At the ωB97M-V//ωB97X-D3(BJ) level, gaseous Co(C2Me2)(CO)(NO) (name: (2-butyne)(carbonyl)(nitrosyl)cobalt) (remark: spin-contaminated) shows a contribution of cobalt 3d atomic orbitals to the molecular orbital that loses an electron on vertical ionization of 89 %, a contribution of cobalt 4s atomic orbitals to the molecular orbital that loses an electron on vertical ionization of 8 % and a root-mean-square (RMS) radius of the orbital from which the electron is removed in vertical ionization of 0.9 Å.

At the ωB97M-V//ωB97X-D3(BJ) level, gaseous Co(OAc)2 (name: bis(acetato)cobalt) (remark: an electronic state is unsure) shows a contribution of cobalt 3d atomic orbitals to the molecular orbital that loses an electron on vertical ionization of 90 %, a contribution of cobalt 4s atomic orbitals to the molecular orbital that loses an electron on vertical ionization of 5 % and a root-mean-square (RMS) radius of the orbital from which the electron is removed in vertical ionization of 0.9 Å.

According to ωB97M-V//ωB97X-D3(BJ), gaseous CoBr(CO)2 (name: bromodicarbonylcobalt) has a contribution of cobalt 3d atomic orbitals to the molecular orbital that loses an electron on vertical ionization of 72 %, a contribution of bromine 4p atomic orbitals to the molecular orbital that loses an electron on vertical ionization of 18 %, a contribution of carbon 2p atomic orbitals to the molecular orbital that loses an electron on vertical ionization of 5 % and a root-mean-square (RMS) radius of the orbital from which the electron is removed in vertical ionization of 1.4 Å.

At the ωB97M-V//ωB97X-D3(BJ) level, gaseous CoCp(PH3) (name: (cyclopentadienyl)(phosphine)cobalt) shows a contribution of cobalt 3d atomic orbitals to the molecular orbital that loses an electron on vertical ionization of 94 %, a contribution of carbon 2p atomic orbitals to the molecular orbital that loses an electron on vertical ionization of 4 % and a root-mean-square (RMS) radius of the orbital from which the electron is removed in vertical ionization of 0.9 Å.

According to ωB97M-V//ωB97X-D3(BJ), gaseous Co(CO)2(NO)(N2) (name: dicarbonyl(dinitrogen)(nitrosyl)cobalt) (remark: spin-contaminated) has a contribution of cobalt 3d atomic orbitals to the molecular orbital that loses an electron on vertical ionization of 42 %, a contribution of nitrogen 2p atomic orbitals to the molecular orbital that loses an electron on vertical ionization of 28 %, a contribution of oxygen 2p atomic orbitals to the molecular orbital that loses an electron on vertical ionization of 22 % and a root-mean-square (RMS) radius of the orbital from which the electron is removed in vertical ionization of 1.6 Å.

According to ωB97M-V//ωB97X-D3(BJ), gaseous CoHCl (name: chlorohydridocobalt) has a contribution of cobalt 3d atomic orbitals to the molecular orbital that loses an electron on vertical ionization of 75 %, a contribution of chlorine 3p atomic orbitals to the molecular orbital that loses an electron on vertical ionization of 24 % and a root-mean-square (RMS) radius of the orbital from which the electron is removed in vertical ionization of 1.2 Å.

According to ωB97M-V//ωB97X-D3(BJ), gaseous CoFCl (name: chlorofluorocobalt) has a contribution of cobalt 3d atomic orbitals to the molecular orbital that loses an electron on vertical ionization of 78 %, a contribution of chlorine 3p atomic orbitals to the molecular orbital that loses an electron on vertical ionization of 18 %, a contribution of fluorine 2p atomic orbitals to the molecular orbital that loses an electron on vertical ionization of 4 % and a root-mean-square (RMS) radius of the orbital from which the electron is removed in vertical ionization of 1.2 Å.

According to ωB97M-V//ωB97X-D3(BJ), gaseous Co(MeCp)(CO)2 (name: dicarbonyl(methylcyclopentadienyl)cobalt) has a contribution of cobalt 3d atomic orbitals to the molecular orbital that loses an electron on vertical ionization of 56 %, a contribution of carbon 2p atomic orbitals to the molecular orbital that loses an electron on vertical ionization of 30 %, a contribution of oxygen 2p atomic orbitals to the molecular orbital that loses an electron on vertical ionization of 10 % and a root-mean-square (RMS) radius of the orbital from which the electron is removed in vertical ionization of 1.6 Å.

According to ωB97M-V//ωB97X-D3(BJ), gaseous Co(allyl)(CO)3 (name: (allyl)tricarbonylcobalt) has a contribution of cobalt 3d atomic orbitals to the molecular orbital that loses an electron on vertical ionization of 66 %, a contribution of carbon 2p atomic orbitals to the molecular orbital that loses an electron on vertical ionization of 18 %, a contribution of carbon 2s atomic orbitals to the molecular orbital that loses an electron on vertical ionization of 6 %, a contribution of oxygen 2p atomic orbitals to the molecular orbital that loses an electron on vertical ionization of 5 % and a root-mean-square (RMS) radius of the orbital from which the electron is removed in vertical ionization of 1.4 Å.

According to ωB97M-V//ωB97X-D3(BJ), gaseous Co(CO)(NO) (name: carbonyl(nitrosyl)cobalt) (remark: spin-contaminated; not a one-electron transition, so may not be a spectrum's first strong band) has a contribution of cobalt 3d atomic orbitals to the molecular orbital that loses an electron on vertical ionization of 94 %, a contribution of cobalt 4s atomic orbitals to the molecular orbital that loses an electron on vertical ionization of 5 % and a root-mean-square (RMS) radius of the orbital from which the electron is removed in vertical ionization of 0.8 Å.

According to ωB97M-V//ωB97X-D3(BJ), gaseous Co(CO)(NO)(CNMe) (name: carbonyl(methyl isocyanide)(nitrosyl)cobalt) (remark: spin-contaminated) has a contribution of cobalt 3d atomic orbitals to the molecular orbital that loses an electron on vertical ionization of 73 %, a contribution of nitrogen 2p atomic orbitals to the molecular orbital that loses an electron on vertical ionization of 12 %, a contribution of oxygen 2p atomic orbitals to the molecular orbital that loses an electron on vertical ionization of 6 % and a root-mean-square (RMS) radius of the orbital from which the electron is removed in vertical ionization of 1.3 Å.

According to ωB97M-V//ωB97X-D3(BJ), gaseous Co(OMe)2 (name: dimethoxocobalt) has a contribution of cobalt 3d atomic orbitals to the molecular orbital that loses an electron on vertical ionization of 72 %, a contribution of cobalt 4s atomic orbitals to the molecular orbital that loses an electron on vertical ionization of 25 % and a root-mean-square (RMS) radius of the orbital from which the electron is removed in vertical ionization of 1.1 Å.

At the ωB97M-V//ωB97X-D3(BJ) level, gaseous CoF2Cl (name: chlorodifluorocobalt) shows a contribution of cobalt 3d atomic orbitals to the molecular orbital that loses an electron on vertical ionization of 89 %, a contribution of cobalt 4s atomic orbitals to the molecular orbital that loses an electron on vertical ionization of 6 % and a root-mean-square (RMS) radius of the orbital from which the electron is removed in vertical ionization of 0.8 Å.

At the ωB97M-V//ωB97X-D3(BJ) level, gaseous CoFCl2 (name: dichlorofluorocobalt) shows a contribution of cobalt 3d atomic orbitals to the molecular orbital that loses an electron on vertical ionization of 91 %, a contribution of cobalt 4s atomic orbitals to the molecular orbital that loses an electron on vertical ionization of 6 % and a root-mean-square (RMS) radius of the orbital from which the electron is removed in vertical ionization of 0.8 Å.

At the ωB97M-V//ωB97X-D3(BJ) level, gaseous Co(O2CH)2 (name: bis(formato)cobalt) shows a contribution of cobalt 3d atomic orbitals to the molecular orbital that loses an electron on vertical ionization of 90 %, a contribution of cobalt 4s atomic orbitals to the molecular orbital that loses an electron on vertical ionization of 5 % and a root-mean-square (RMS) radius of the orbital from which the electron is removed in vertical ionization of 0.9 Å.

At the ωB97M-V//ωB97X-D3(BJ) level, gaseous CoCp2 (name: bis(cyclopentadienyl)cobalt) (remark: a ground state's spin is unsure) shows a contribution of cobalt 3d atomic orbitals to the molecular orbital that loses an electron on vertical ionization of 54 %, a contribution of carbon 2p atomic orbitals to the molecular orbital that loses an electron on vertical ionization of 46 % and a root-mean-square (RMS) radius of the orbital from which the electron is removed in vertical ionization of 1.8 Å.